## Y₂Sc₂InN₅ (R3m, No. 160)
r2SCAN+D3(BJ) results
mean electron effective mass: 0.38 electron masses

## Ca₃GeN₃ (R3̄, No. 148)
HLE17 results
mean electron effective mass: 0.83 electron masses

## FrRbLuInI₆ (F4̄3m, No. 216)
HLE16 results
mean electron effective mass: 0.54 electron masses

## Ca₂V₂O₇ (C2/m, No. 12)
DFT-LDA results
remark: doubtful
mean electron effective mass: 1.83 electron masses